According to HISS, the (100) surface of avogadrite (KBF4) (Pnma) (4.3 Å film) has a calculated band gap of 10.60 eV.
At the EAM (force field) level, Pt2Co3Fe3 (Fmmm) shows a bulk modulus B of 178 GPa.
According to SevenNet-0 (machine-learned potential), a neutral scandium monovacancy in TiScO (P4/nmm) (24-atom simulation cell, with respect to the elemental phases) has a formation enthalpy of 1.22 eV.
According to PBEsol, tantalum incorporated on the molybdenum sublattice in a sheet of MgTeMoO6 (1 out of 4) (remark: doubtful: the cell isn't fully relaxed) has a total magnetization of the cell of 0.997 μB and a largest on-site spin moment of 0.212 μB.